Calculated properties

1. amorphous InGaO_x (In/Ga = 1/2), O atom (bonded to 3 Ga; 2.81 Å from the defect) at an O vacancy holding two H (charge 0; as two H on metals; the missing O was bonded to 1 In and 2 Ga; nearest metals Ga at 1.9 Å, In at 2.4 Å, In at 3.1 Å, Ga at 3.3 Å and Ga at 3.4 Å): DFT-r2SCAN (remark: such values missed their lab check; a learned potential made the glass; includes a lasting rearrangement of the glass) ¹⁷O quadrupolar coupling constant C_Q 6.21 MHz, η$_{Q}$ 0.24
2. gaseous RuCl(CO)4, name: tetracarbonylchlororuthenium: ωB97M-V//ωB97X-D3(BJ) Ru(4d) character of the hole left by vertical ionisation 44 %, C(2p) character of the hole left by vertical ionisation 18 %, C(2s) character of the hole left by vertical ionisation 13 %, Cl(3p) character of the hole left by vertical ionisation 9 %, O(2p) character of the hole left by vertical ionisation 8 %, share of the vertical-ionization hole orbital not accounted for by the isolated atoms' occupied shells 5 %
3. HfO$_{2}$ in the polar orthorhombic Pca2_1 structure with Y replacing 12.5% and Ti replacing 6.25% of the cations, charge-balanced by vacancies on 3.12% of the O sites, unstressed, disorder represented by a single Hf$_{26}$Y$_{4}$Ti$_{2}$O$_{62}$ quasirandom cell: r2SCAN+rVV10 (remark: not checked against measurements; the polar phase is strongly distorted) a-axis length 5.200 Å, cell length b 5.069 Å, c 5.080 Å
4. homogeneous gas-phase protolytic reaction between SiH$_{2}$Cl$_{2}$ and (CH$_{3}$)$_{3}$CNH$_{2}$ producing SiHCl$_{2}$NHC(CH$_{3}$)$_{3}$ and H$_{2}$: transition-state theory with Eckart tunneling on PW6B95-D3(BJ)//ωB97X-D3(BJ) (remark: the same calculation in ωB97M-V missed its lab check on rates) log10(k$_{∞}$/cm³ molecule⁻¹ s⁻¹) at 100 °C -32.6, log10(k$_{∞}$/cm³ molecule⁻¹ s⁻¹) at 200 °C -29.1, log10(k$_{∞}$/cm³ molecule⁻¹ s⁻¹) at 300 °C -26.7, log10(k$_{∞}$/cm³ molecule⁻¹ s⁻¹) at 400 °C -25.0
5. bare Ru(0001) slab, reaction Hf(NMe2)4 → C8H23HfN4* + H* (by C-H scission; Hf(NMe2)4 = tetrakis(dimethylamido)hafnium) at a full inhibitor layer of 1,3-dimethylimidazol-2-ylidene (bound by IMe → C5H7N2* + ½ H2; 3.8 per nm²), supercell area 1.57 nm², p$_{gas}$ = 10 Pa: transition-state theory on rev-vdW-DF2//r2SCAN+rVV10 (remark: not checked against measurements; a higher saddle may lie on the way; with estimated vibrations) E$_{a}$(from adsorbed state, 250 °C) in the Arrhenius rate law 2.85 eV, decadic logarithm of the rate coefficient in s⁻¹ for reaction out of the adsorbed state at 250 °C -18.8, lg of the reactive collision probability at the surface at 250 °C -33.3
6. reactant complex of the gas-phase abstraction Rh(cod)Cp + CH3 → Rh(cyclo[CH2CH2CHCHCH2CHCHCH])Cp + CH4, doublet; cod: 1,5-cyclooctadiene: ωB97M-V//ωB97X-D3(BJ) (remark: not checked against measurements) enthalpy relative to the separated reactants at 298 K -6.4 kJ mol⁻¹
7. Si, Sc interstitial ($\mathrm{Sc_{i}}$), charge +3, atom: Si with 4 Si at 2.33 to 2.47 Å and 1 Sc at 2.54 Å, 2.5 Å from the defect: r2SCAN ΔSCF (remark: such values missed their lab check; one k-point can split like atoms by about 0.3 eV; the frozen core may make Si's shifts 10 to 20% too large) Si 2p binding energy shift with respect to the pristine bulk 1.43 eV, initial-state term of ΔE$_{B}$(Si 2p) (defective minus perfect crystal) 1.53 eV, final-state contribution to the Si 2p core-level shift relative to the perfect crystal -0.10 eV
8. electron-induced dipolar dissociation of gaseous CF$_{3}$CF$_{2}$CH$_{3}$ into H⁻ and rearranged CF$_{3}$CF$_{2}$CH$_{2}$⁺, parent molecule: 1,1,1,2,2-pentafluoropropane: CCSD(T)//ωB97X-D3(BJ) (remark: not checked against measurements) 0 K thermochemical limit for the reaction 11.95 eV
9. Ru(PH$_{3}$)(g) dissociating to Ru(g) and PH$_{3}$(g): B2GP-PLYP-D3(BJ)//ωB97X-D3(BJ) (remark: not checked against measurements; a species has a lower, rearranged form; an atom's spin-orbit lowering may be too small) bond dissociation energy at 0 K 1.24 eV
10. N_O in amorphous In-Ga-Zn-O (In:Ga:Zn = 1:1:4), O site with d(O–Ga) = 1.82 Å and d(O–Zn) = 1.90, 1.94 Å in the defect-free cell: DFT-HSE06 (remark: a learned potential made the glass; not checked against measurements, and a related check on crystals missed; a single hole may be bound too weakly; one site in one model) correlation energy U including structural relaxation 0.36 eV
11. gaseous PdMe, name: methylpalladium: B2GP-PLYP-D3(BJ)//ωB97X-D3(BJ) (remark: not checked against measurements) vertical ionization potential 7.96 eV, adiabatic ionization potential 7.86 eV, E(neutral) − E(anion) with both at the neutral equilibrium geometry 1.24 eV, adiabatic electron affinity 1.27 eV, VDE (anion) 1.26 eV
12. second intermediate in the aqueous cleavage of the Si-H bond of Si(OSiH3)3-H (a cluster model of silicon's native oxide) by OH⁻, 3 further explicit waters, etchant at 1 mol/L, associative path; at this point: with the bond broken and a new group on the center: B3LYP-D4/C-PCM Si–H distance to the leaving group 4.370 Å